DFT results

DFT (r2SCAN) predicts that ZnNbO3F in C2/m (at T = 600 K) has a phonon frequency below which 50% of the heat is carried of 66 cm⁻¹ and a phonon frequency below which 90% of the heat is carried of 452 cm⁻¹.
DFT (r2SCAN) gives CuAlSnS4 in Imma (at 300 K) a phonon frequency below which 50% of the heat is carried of 45 cm⁻¹ and a phonon frequency below which 90% of the heat is carried of 123 cm⁻¹.
DFT (r2SCAN) predicts that Ba4Ta2WO12 in R3m (at T = 600 K) has a phonon frequency below which 50% of the heat is carried of 56 cm⁻¹ and a phonon frequency below which 90% of the heat is carried of 316 cm⁻¹.
DFT (r2SCAN) predicts that LuY3O6 in C2 (at 300 K) has a phonon frequency below which 50% of the heat is carried of 54 cm⁻¹ and a phonon frequency below which 90% of the heat is carried of 96 cm⁻¹.
r2SCAN+rVV10 gives hafnium pentatelluride (HfTe5) in Cmcm (at T = 300 K) a phonon frequency below which 50% of the heat is carried of 34 cm⁻¹ and a phonon frequency below which 90% of the heat is carried of 96 cm⁻¹.
r2SCAN+rVV10 gives spinel Y2CdS4 (at T = 600 K) a phonon frequency below which 50% of the heat is carried of 30 cm⁻¹ and a phonon frequency below which 90% of the heat is carried of 116 cm⁻¹.
r2SCAN+U gives MnHfSb2O8 in Cmmm (at T = 300 K) a phonon frequency below which 50% of the heat is carried of 77 cm⁻¹ and a phonon frequency below which 90% of the heat is carried of 214 cm⁻¹.
DFT (r2SCAN) predicts that YMoN3 in Cmcm (at T = 300 K) has a phonon frequency below which 50% of the heat is carried of 82 cm⁻¹ and a phonon frequency below which 90% of the heat is carried of 224 cm⁻¹.
r2SCAN+U predicts that CaV4O9 in P4/n (at T = 600 K) has a phonon frequency below which 50% of the heat is carried of 68 cm⁻¹ and a phonon frequency below which 90% of the heat is carried of 344 cm⁻¹.
DFT (r2SCAN) predicts that 2H-YCuO2 (at T = 600 K) has a phonon frequency below which 50% of the heat is carried of 55 cm⁻¹ and a phonon frequency below which 90% of the heat is carried of 157 cm⁻¹.
DFT (r2SCAN) predicts that Na4Ga3Ge3O12(BH4) in P-43n (at T = 300 K) has a phonon frequency below which 50% of the heat is carried of 37 cm⁻¹ and a phonon frequency below which 90% of the heat is carried of 104 cm⁻¹.
DFT (r2SCAN) gives Sr2Ga2O5 in Pbca (at 300 K) a phonon frequency below which 50% of the heat is carried of 41 cm⁻¹ and a phonon frequency below which 90% of the heat is carried of 120 cm⁻¹.